{"formula": "OH-terminated β-Ga2O3(010) with 5.8 terminal and 5.8 bridging hydroxyls per nm²", "case": "Ga atom (in CH2Ga; bonded to C, and to 3 O of the surface) of the adsorbed product of the step O-GaMe2* → O-Ga(CH2)* + CH4 (earlier: GaMe3 binds at O-H and loses Me as CH4), θ = 0.73 nm⁻²", "xc": "PBEsol ΔSCF on r²SCAN+rVV10 geometries", "remark": "not checked against measurements; the product may have lower forms", "chemical shift of the Ga 2p3/2 binding energy referenced to Ga bonded to 3 C in trimethylgallium (TMG) vapor [eV]": -0.43}
{"formula": "bare GaN(10-10)", "case": "surface Ga atom (bonded to 3 N, and to Co of the adsorbate; 0.1 Å above the adsorbate-free surface's top heavy atom) beside intact adsorbed CoCp(CO)2, coverage 1.01 per nm²", "xc": "PBEsol ΔSCF on r²SCAN+rVV10 geometries", "remark": "its lab check passed, but had no case like this", "Ga 2p3/2 chemical shift referenced to the substrate's own Ga 2p3/2 line [eV]": 0.45}
{"formula": "amorphous InGaZnO4 with 6.9 OH per nm²", "case": "surface Ga atom (bonded to 5 O; 4.8 Å below the adsorbate-free surface's top heavy atom) beside the adsorbed product of the step O-H* + O-Ta(NMe2)4* → (O)2Ta(NMe2)3* + HNMe2 (earlier: Ta(NMe2)5 binds at O-H and loses NMe2 as HNMe2), coverage 0.86 per nm²", "xc": "HSE06 ΔSCF on r²SCAN+rVV10 geometries", "remark": "its lab check passed, but had no case like this; one small patch, and a learned potential made the glass; the surface is metastable, as it has a lower form; the product may have lower forms", "Ga 2p3/2 chemical shift referenced to the substrate's own Ga 2p3/2 line [eV]": 0.05}
{"formula": "bare In0.5Ga0.5As(110)", "case": "surface Ga atom (bonded to 2 As, and to O of the adsorbate; 1.1 Å below the adsorbate-free surface's top heavy atom) beside reacted O3 (split into O2 (on As and Ga) and O (on As and Ga)), coverage 0.69 per nm²", "xc": "HSE06 ΔSCF on r²SCAN+rVV10 geometries", "remark": "its lab check passed, but had no case like this; the alloy is an ordered stand-in; other products may be lower", "Ga 2p3/2 chemical shift referenced to the substrate's own Ga 2p3/2 line [eV]": 0.52}
{"formula": "clean GaAs(110)", "case": "surface Ga atom (bonded to H and 3 As; 0.1 Å below the adsorbate-free surface's top heavy atom) beside the adsorbed product of the step H2 → H* + H* (H2 dissociates at a bond to H), θ = 0.74 nm⁻²", "xc": "r²SCAN ΔSCF on r²SCAN+rVV10 geometries", "remark": "its lab check passed, but had no case like this; the product may have lower forms", "Ga 2p3/2 chemical shift referenced to the substrate's own Ga 2p3/2 line [eV]": -0.22, "ΔBE_initial(Ga 2p3/2) vs. substrate peak [eV]": -0.50, "relaxation contribution to the Ga 2p3/2 chemical shift with respect to the substrate peak [eV]": 0.28}